Calculated properties

compound	case	method	remark	classical capture barrier from the configuration-coordinate curves (hole capture at charge 0) [eV]
4H-SiC	F_{C}, quasi-cubic C site, spin moment 0 μB in charge state +1 and 1 μB in charge state 0	DFT (r2SCAN)	such barriers missed their lab check, and real ones can be far lower	1.77